Calculated properties

Q: What does r²SCAN on HSE06 geometries give for S at the O position complexed with N at the O position in wurtzite zinc monoxide (P6₃mc, No. 186) (charge +2, spin 1/2, about C1 symmetry, nucleus: Zn with 3 O at 1.91 to 1.95 Å and 1 S at 2.38 Å, 3.3 Å from the atom with the most spin) (remark: the isotropic part lacks core polarization)?
A: The isotropic hyperfine coupling constant of ⁶⁷Zn is -7.66 MHz and the b(⁶⁷Zn) (hyperfine convention A∥ = a + 2b) is 2.96 MHz.

Task: estimate the B3LYP-D4/C-PCM result for the third transition state in the aqueous cleavage of the B-N bond of B(NH2)2-NHB(NH2)2 (a cluster model of boron nitride) by HF with H3O⁺ (3 further explicit waters, etchant at 1 mol/L, its parts already together, associative path; at this point: H transfer).
Answer: internuclear distance of the scissile B–N bond to the leaving group 1.540 Å and magnitude of the unstable-mode frequency 666 cm^-1

Task: estimate the HSE06 result for an N atom (bonded to 1 H at 1.01 Å, 1 P at 1.70 Å and 1 Si at 1.73 Å; bonded to the added P; 0.5 Å into the amorphous Si3N4 from the interface) at a Si dangling bond (backed by three N) with P in place of the Si (charge 0; 2.1 Å into the amorphous Si3N4 from the interface) in a stack of SiO₂/Si₃N₄ (remark: one small model of the interface).
Answer: ground-state N partial charge from intrinsic atomic orbitals -0.96 e

Q: What does ωB97M-V//r²SCAN+rVV10 give for the etch step *HfBr + HBr(g) → *HfBr-Br + H (on 1 O), where Br is shared with Hf (HBr splitting its H-Br bond; once the site has reacted with 1 HBr) on bare (-111) surface of monoclinic HfO₂ (1.31 nm² slab cell) (remark: not checked against measurements)?
A: The pre-reaction adsorption energy, negative for a bound state is -0.65 eV.

Q: What does r²SCAN+rVV10//rev-vdW-DF2 give for CHOH adsorbed on Ru(10-15) precovered with 1.2 dmbd per nm² (1.69 nm² cell, dmbd: 2,3-dimethylbutadiene) (remark: the same calculation in rev-vdW-DF2 missed its lab check on clean surfaces; the clean surface's cell may differ in width)?
A: The change in adsorption energy relative to the clean surface (positive = weaker binding) is -0.11 eV.

Q: What does r²SCAN on HSE06 geometries give for N at the O position complexed with F at the O position in HfSiO₄ (hafnium(IV) silicate) (I4₁/amd, No. 141) (charge -1, spin 1/2, about Cs symmetry, nucleus: Si with 4 O at 1.64 to 1.68 Å and 1 Si at 2.64 Å, 2.64 Å from the atom with the most spin) (remark: this charge is never the stable one; the isotropic part lacks core polarization)?
A: The isotropic hyperfine constant a(²⁹Si) is -40.4 MHz and the axial spin-dipolar term b of the ²⁹Si A-tensor (A∥ = a_iso + 2b) is -11.6 MHz.

Q: What does rev-vdW-DF2 give for Al on Sn's site in free-standing monolayer SnSe (puckered) (remark: a further charge may be stable)?
A: The stable defect charge q (EF = midgap) is 1 e.

Q: What does r²SCAN+rVV10 on rev-vdW-DF2 geometries give for an ordered monolayer of the alkyne C20H38 (R-C≡CH → RCC* + ½ H2, R = octadecyl) on bare (111)-oriented nickel surface (areal density 3.85 nm⁻², 1-molecule supercell) (remark: not checked against measurements)?
A: The average reaction energy per adsorbate (uncoated surface and gas as reference, negative = favourable) is -3.41 eV and the WF of the uncoated surface is 5.00 eV.

Q: What does HISS give for substitutional Ga on the Al site near the interface of Al₂O₃ on GaN(0001) (4.8 Å into the amorphous Al2O3 from interface 1, the Ga face, (0001), of GaN against Al2O3, at a site bonded to 4 O, Fermi level at the VBM of GaN, against α-Ga and fcc Al) (remark: one site in one model; a hybrid's energy for a metal is a doubtful reference; not checked against measurements)?
A: The formation energy of the defect with charge q = 0 is 2.88 eV, the formation energy of the defect with charge q = -1 is 7.29 eV and the formation energy of the defect with charge q = -2 is 10.75 eV.

Q: What does LAK on r²SCAN geometries give for an O atom (bonded to 1 In and 2 Ga at 1.83 to 2.20 Å) in amorphous indium gallium zinc oxide with an atomic ratio of In:Ga:Zn = 2:1:3 (no defects, quench #3) (remark: such values missed their lab check; a learned potential made the glass)?
A: The C_Q(¹⁷O) is 3.53 MHz.

Q: What does G0W0@ωB97X-D3(BJ)//ωB97X-D3(BJ) give for gaseous Hf(vinyl)(NMe2)3 (name: tris(dimethylamido)(vinyl)hafnium) (remark: not checked against measurements)?
A: The negative of the energy of occupied level 7 relative to vacuum, counted from the highest, degenerate levels grouped is 13.8 eV, the negative of the energy of occupied level 8 relative to vacuum, counted from the highest, degenerate levels grouped is 14.7 eV, the negative of the energy of occupied level 9 relative to vacuum, counted from the highest, degenerate levels grouped is 15.0 eV, the negative of the energy of occupied level 10 relative to vacuum, counted from the highest, degenerate levels grouped is 15.4 eV, the negative of the energy of occupied level 11 relative to vacuum, counted from the highest, degenerate levels grouped is 16.0 eV and the negative of the energy of occupied level 12 relative to vacuum, counted from the highest, degenerate levels grouped is 17.8 eV.

Task: estimate the r²SCAN with half a core hole result for an O atom (neighbours Ga at 1.84 Å (which has 5 O), Ga at 1.86 Å (4 O), In at 2.15 Å (5 O)) in amorphous In-Ga-Zn oxide (In:Ga:Zn = 1:2:1) (defect-free, quenched sample 6, 1 eV broadening, energy scale calibrated to ZnO's measured peak) (remark: such values missed their lab check; a learned potential made the glass).
Answer: O K-edge absorption threshold (taken at a cross-section of 0.25 Mb) 532.65 eV, centroid energy of the O K-edge absorption spectrum between 528 and 548 eV 539.07 eV, O K-edge XANES peak energy (peak 1 of 3) 534.2 eV, O K-edge absorption peak energy (2nd of 3 peaks) 537.4 eV and E_peak (O K-edge absorption, peak 3 of 3) 546.8 eV

Task: estimate the HSE06+D3(BJ) result for interstitial H near the interface of amorphous HfO2 on monolayer WSe2 (5.3 Å into the amorphous HfO2 from interface 1, bonded to 1 O at charge +1, bonded to 3 Hf at charge -1) (remark: one site in one model; its depth differs with its charge).
Answer: total spin moment in charge state +1 0.00 Bohr magnetons, shortest bond length of the H atom, to O, charge state +1 0.983 Å and net atomic charge on the H atom from IAO population analysis, charge state +1 0.37 e

Task: estimate the HSE06 result for N in an interstitial position in Zn₇MgSe₈ (F-43m, No. 216) (chemically ordered alloy) (remark: a lower state may be missing; the host's gap may be too narrow; this method missed its lab check).
Answer: (+/0) level relative to the valence band maximum 0.62 eV, donor ionization energy (+/0) 1.88 eV, acceptor ionization energy (0/-) 1.68 eV and (0/-) level's depth below the conduction band minimum 0.81 eV

Task: estimate the HSE06-D3(BJ)//r²SCAN+rVV10 result for the etch step (*O)3SiF + HF(g) + H2O(g) → (*O)2SiF2 + *OH + H2O(g) (HF breaking the Si-O back bond, with H2O as the proton's relay; biaxially strained by +2%) on SiO₂(101) surface in the α-cristobalite phase with a silanol number of 4.9 OH/nm² (single silanols) (A_cell = 1.70 nm²) (remark: r2SCAN+rVV10 missed its lab check on barriers; a better way to the gas may need less; a higher saddle may lie on the way; a lower path may exist).
Answer: overall energy barrier (largest increase from any state to a subsequent one, including desorption) 1.32 eV

Task: estimate the RPBE on rescaled rev-vdW-DF2 geometries result for substitutional Rh at a site 1.8 Å below the Ir(100) surface (remark: the same calculation in rev-vdW-DF2 missed its lab check on pure metals; the real surface reconstructs, unlike this one).
Answer: E_sub (Rh replacing Ir, solid Rh and Ir as references) -0.05 eV and segregation energy ΔE_seg referenced to a like site 3.8 Å beneath the surface (negative values favour this site) 0.04 eV